First-principles data

With DFT-r2SCAN, we obtain for MgY3N [Pm-3m] (remark: doubtful: the average over energy may be far from the value at the Fermi level itself, and can even change the other way) a density of states within about 0.2 eV of the Fermi energy of 1.014 states/eV per atom.
Calculations on monoclinic Ta4CO [#12] with DFT-PBEsol yield a density of states within about 0.2 eV of the Fermi energy of 0.448 states/eV per atom, a Voigt–Reuss–Hill shear modulus of 92.51 GPa, an E_VRH of 248.6 GPa, a Poisson's ratio (Voigt–Reuss–Hill average) of 0.343, a longitudinal sound velocity vl (polycrystalline) of 5.008 km s⁻¹ and a polycrystalline transverse sound velocity of 2.446 km s⁻¹.
Calculations on Hf2ZrNbN4 [P-6m2] with DFT-HSE06 yield a density of states within about 0.2 eV of the Fermi energy of 0.321 states/eV per atom.
With rSCAN, we obtain for trigonal strontium iridium oxide SrIr2O6 [#162] a density of states within about 0.2 eV of the Fermi energy of 0.539 states/eV per atom, an electron spin polarization in an energy window around EF of 45.56 % and a largest on-site spin moment of 0.590 Bohr magnetons.
Calculations on tetragonal intermetallic Fe3Co4Ga [#123] with DFT-HSE06 yield a density of states within about 0.2 eV of the Fermi energy of 0.228 states/eV per atom, an electron spin polarization in an energy window around EF of -0.60 % and a largest on-site spin moment of 3.232 Bohr magnetons.
With AM05, we obtain for orthorhombic intermetallic TaW [#67] a density of states within about 0.2 eV of the Fermi energy of 0.677 states/eV per atom and a ⟨vF⟩ of 5.978 10⁵ m/s.
Calculations on tetragonal intermetallic MgZr4Ag [#123] (on the lattice of MgZr4Cu) with DFT-r2SCAN yield a density of states within about 0.2 eV of the Fermi energy of 0.821 states/eV per atom, an unscreened plasma energy averaged over polarisation directions of 3.368 eV, an intraband plasma frequency ωp (E ∥ ab) of 3.481 eV, a Drude ħω_p (c-axis component) of 3.131 eV, an orientation-averaged ρλ product of 16.95 10⁻¹⁶ Ω m² and a basal-plane ρλ of 14.83 10⁻¹⁶ Ω m².
Calculations on hexagonal yttrium scandium rhodium silicide Y3Sc3RhSi2 [#189] with vdW-DF3-opt2 yield a density of states within about 0.2 eV of the Fermi energy of 1.158 states/eV per atom.